Computed values

1. Pd2Cu3 (C2/m): DFT (r2SCAN) mean Bader basin volume V_Bader of Pd 15.4 Å³, mean Bader basin volume V_Bader of Cu 11.3 Å³
2. Y2CoNiZn (Imm2): DFT (r2SCAN) incompressibility 88 GPa